With RPBE on rescaled PBEsol geometries, we obtain for a freestanding 1.1 nm thick membrane with (110) surface orientation, made of Ni (nickel) [Fm-3m] (9-atomic-layer-thick film) (remark: this method missed its lab check on elements' work functions) a WF of 4.30 eV.

With r²SCAN on r²SCAN+rVV10 geometries, we obtain for an unsupported (110) slab of rutile TiO2 (space group P42/mnm) containing 6 cation layers (2×1 surface cell, unpassivated surfaces, 2 Nd_Ti and 1 V_O per 38 Å² supercell, dopants in the first (outermost) cation layer) (remark: not checked against measurements) a solution energy (taking up hexagonal Nd2O3 and giving off rutile TiO2) of 0.309 eV per Nd and a change in E_vac(dopant side) − E_vac(far side) due to doping of 0.08 eV.

Calculations on SiH2Cl2 on TaSi2(10-12) with Si termination and an Br precoverage of 7.9 per nm² (1.53 nm² surface supercell) with rev-vdW-DF2 (remark: the surface itself rearranges; an adsorbed state may be short-lived; it may split as it lands; the layer has a lower arrangement that the search missed; may include a further rebuilding of the surface) yield a net charge of the adsorbed species by Bader analysis of 0.00 e, a ΔWF on adsorption of -0.12 eV and a largest harmonic frequency of the adsorbed species of 2218 1/cm.

Calculations on the surface reaction Zn(C2H5)2_ads → Zn(C2H5)_ads + C2H5_ads on Mo(110) with a Cl precoverage of 8.0 × 10¹⁴ atoms/cm² (1.12 nm² surface supercell) with harmonic transition-state theory on RPBE//rev-vdW-DF2 (remark: the saddle has no imaginary mode on a rigid slab; the layer rearranges into a higher form than its reference, and a lower one may exist; may be too fast, as any rise to the separated fragments isn't counted) yield a common logarithm of the reaction probability per surface collision from the gas phase at 300 °C, layer blocking not included of -20.8.

Calculations on the band of the O-H stretch of OH bonded to Mo and two Zr (one mode per cell) at the reacting site after the step O-H* + MoO2Cl2 → O-MoO2Cl* + HCl on hydroxylated (001) face of monoclinic-phase ZrO2 with bridge-bonded OH at an areal density of 7.5 nm⁻² (1.1 nm² supercell) with rev-vdW-DF2 (remark: such values missed their lab check in r2SCAN+rVV10; the product may have lower forms) yield a vibrational frequency in the harmonic approximation of 3627 1/cm.

With HISS, we obtain for a P vacancy with added H near the interface of Al2O3 on In-terminated InP(001) (2.0 Å into the InP from interface 1, its upper cation-terminated (001) face against Al2O3) (remark: one site in one model; includes a wider rearrangement of the stack; the passivant doesn't stay bonded at the defect; its depth differs with its charge; not checked against measurements) a BE w.r.t. free H atom (positive = bound, midgap EF in InP) of 1.98 eV.

With DFT-HSE06, we obtain for the magnesium–iron complex (Mg_Ga–Fe_Ga) in monoclinic gallium oxide (charge +1, spin 3/2, on the Ga site with 6 O at a mean 2.00 Å and the Ga site with 6 O at a mean 2.00 Å, about C1 symmetry, nucleus: O with 1 Fe at 1.83 Å and 2 Ga at 1.91 to 2.05 Å, 1.83 Å from the atom with the most spin) (remark: the ground state is unsure) a ¹⁷O isotropic hyperfine coupling constant of -7.15 MHz, a uniaxial hyperfine constant b of the oxygen-17 nucleus (A∥ = a + 2b) of 6.91 MHz, a ¹⁷O CQ of -6.57 MHz, a nuclear quadrupole coupling asymmetry η of 0.84, a Voronoi spin population of the atom of 0.039 electrons and a s-projected spin magnetization within the atom's PAW sphere of 0.002 electrons.

Calculations on the etch step CH3F(g) → CH3 (on 1 Ni) + F (on 1 Ni) (CH3F breaking its C-F bond) on bare NiO(100) (1.38 nm² cell) with r²SCAN+rVV10 (remark: not checked against measurements; no Hubbard U) yield an activation energy Ea, referenced to the adsorbed state of 1.98 eV, a TS energy relative to separated reactants of 1.49 eV, a reverse barrier of 1.02 eV and a max_(i<j) (Ej − Ei) along the reaction path of 1.98 eV.

With optB86b-vdW, we obtain for a bilayer of GaSe-type Ga2SSe (S-Ga-Ga-Se from the bottom) on HfS2 in AbC AccA stacking (sites lettered from the bottom, anions in capitals, strained to a common lattice) (remark: not checked against measurements) a potential step (top vacuum minus bottom vacuum) of 261.9 mV, an interlayer shear phonon frequency with the layers treated as rigid of 15.1 1/cm and an interlayer breathing mode frequency in the rigid-layer approximation of 30.5 1/cm.

Calculations on the titanium–hafnium complex (Ti_Al–Hf_Al) in AlN (aluminum nitride) (charge -1, spin 3/2, about C1 symmetry, nucleus: N with 4 Al at 1.87 to 1.92 Å, 3.53 Å from the atom with the most spin) with r²SCAN on HSE06 geometries (remark: the ground state is unsure) yield a ¹⁴N NQCC of -0.20 MHz and a Voronoi spin population of the atom of 0.044 electrons.

With B3LYP-D4/C-PCM, we obtain for TS1 for NH2O⁻ cleavage of the Si-C bond in Si(OH)F2-CH3, a cluster model of low-k organosilicate glass, in water (3 further explicit waters, etchant at 1 mol/L, associative path; at this point: 2 Si-O bonds form and H transfer) a r(Si–C_leaving) of 1.872 Å and an imag. freq. (abs. value) of 159 1/cm.

Calculations on a C atom (in C8H13HfO; bonded to 3 H and C) of the adsorbed product of the step O-H* + Hf(MeCp)2Me(OMe) → O-Hf(MeCp)Me(OMe)* + MeCpH on SiO2(101) (α-cristobalite, single SiOH: 4.9 nm⁻²) (at a coverage of 0.61/nm²) with HSE06 ΔSCF on r²SCAN+rVV10 geometries (remark: not checked against measurements; the product may have lower forms) yield a core-level C 1s binding-energy shift (relative to C bonded to 3 H and C in gaseous Hf(MeCp)2Me(OMe)) of 0.39 eV.

Calculations on antipolar orthorhombic (Pbca) Hf0.5Zr0.5O2 with Ba on 3.12% of the cation sites and compensating vacancies on 1.56% of the O sites (clamped to the polar phase's (001) plane at +1% biaxial strain, in its own lowest orientation, one quasi-random Zr16Hf15BaO63 cell) with HSE06 on r²SCAN+rVV10 geometries (remark: not checked against measurements) yield a calculated bandgap (counting any defect levels) of 5.5 eV.

Calculations on the dissociation of adsorbed CCCHCHCO into adsorbed CCHCHCC and O on Ir(100) with r²SCAN+rVV10//rev-vdW-DF2 (remark: not checked against measurements) yield a ΔE of reaction with adsorbates at infinite separation of 0.10 eV.

Calculations on the reaction La-O + CH3OH → La-OCH3 + H-O of one molecule with one La-O bond in a-La2O3 (one site picked for a low TS, d(La–O) = 2.36 Å, CN(attacked La) = 6 O, CN(leaving O) = 4 La, ∠La–O–La = 98°, 102°, 103° to the bond) with r²SCAN+rVV10 (remark: this method missed its lab check on reaction energies; a learned potential made the glass; other bonds change too; the search is unsure in glasses with a metal; the molecule falls apart with no barrier; the attacked bond doesn't fully break) yield a reaction energy relative to the gas-phase molecule and the pristine glass (negative = exothermic) of -1.03 eV.

Calculations on AlH(CH3) adsorbed on Al/Sc-terminated Al3Sc(111) precovered with 8.6 CH3 per nm² (1.16 nm² cell) with rev-vdW-DF2 (remark: this method missed its lab check on clean surfaces; the layer rearranges into a higher form than its reference, and a lower one may exist) yield an E_form (ref. Al(s), CH4(g)) of 1.24 eV.

Calculations on an O atom (of a hydroxyl; neighbours Ga at 1.93 Å (which has 4 O), Zn at 2.00 Å (4 O), Ga at 2.29 Å (5 O); H at 0.968 Å; 0.97 Å from the defect) at interstitial H (charge +1; as a hydroxyl; nearest metals Ga at 2.5 Å, Zn at 2.5 Å, Ga at 2.7 Å, Ga at 3.4 Å and In at 3.4 Å) in amorphous InGaZnO4 (cooled at 270 K/ps) with r²SCAN with a full core hole (remark: such values missed their lab check; a learned potential made the glass) yield an O K-edge XANES onset shift (same atom, with defect minus without) of 1.34 eV and a defect-induced shift of the same atom's O K-edge absorption centroid of 0.57 eV.

With r²SCAN+rVV10, we obtain for planar-constrained hexagonal h-GaN with 16.7% of the cations replaced by Zn and 16.7% by Zr (on a wurtzite-phase (0001) template at +2% epitaxial strain, single quasirandom Ga32Zn8Zr8N48 supercell) (remark: not checked against measurements) a lattice constant a of 3.332 Å and a lattice parameter c of 4.839 Å.

With ωB97M-V//r²SCAN+rVV10, we obtain for the reaction Sc(C2H5)* + F* + Zn(C2H5)2(g) → Sc(C2H5)2* + ZnF(C2H5)(g) at a top Sc atom (originally bonded to 5 F) on ScF3(100) at its fivefold site (surface unit cell of 1.62 nm²) (remark: not checked against measurements; includes a rearrangement of the surface) a reaction energy of the ligand's uptake of 1.24 eV.

With DFT-r2SCAN, we obtain for an In atom (bonded to 6 O; 3.60 Å from the defect) at an O vacancy (charge +2; the missing O was bonded to 4 In; nearest metals In at 2.3 Å, In at 2.5 Å, In at 2.5 Å, In at 3.1 Å and In at 3.6 Å) in amorphous phase of In-Ga-Zn-O with 10:1:1 cation stoichiometry (remark: such values missed their lab check, which had only other elements; a learned potential made the glass) a ¹¹⁵In quadrupolar coupling constant C_Q of -190 MHz and an asymmetry parameter of the nuclear quadrupole interaction of 0.28.

With r²SCAN+rVV10, we obtain for a 5-atom Nb cluster on bare Ge(100), with buckled dimers (p(2×2)) (lowest form found, unreacted with the surface) (remark: this method missed its lab check; an atom lies within the surface; rests on an intact structure that is metastable against reacting with the surface) an excess energy per atom relative to the bulk metal of 0.91 eV, a cohesive energy per atom of the adsorbed cluster, including its bonding to the surface, vs. free atoms (positive = bound) of 5.85 eV and an E_3 + E_2 − EN (adsorbed clusters, N the total number of atoms) of 1.21 eV.

Calculations on one Ne atom on free-standing single-layer 1H-MoS2 with an opposite-face S divacancy of minimal separation with HSE06-D3(BJ) on r²SCAN+rVV10 geometries (remark: r2SCAN+rVV10 missed its lab check on the few such cases measured) yield an adsorption energy E_ads in the physisorbed state (negative when bound) of -0.064 eV.

Calculations on CuPd [Pm-3m] (in tension along [100], other stresses relaxed) with DFT-PBEsol (remark: the same calculation in r2SCAN missed its lab check; in r2SCAN an instability sets in before the peak) yield an ideal tensile strength σ_ideal at the first Cauchy stress maximum of 1.58 GPa.

With rev-vdW-DF2, we obtain for SiH2OCH(CH3)2(ads) → CH3CH(CH3)O(ads) + SiH2(ads) on C54-TiSi2(131), Si/Ti-terminated, Miller indices referred to axes a < b < c (remark: not checked against measurements) a ΔE of reaction with adsorbates at infinite separation of -0.35 eV.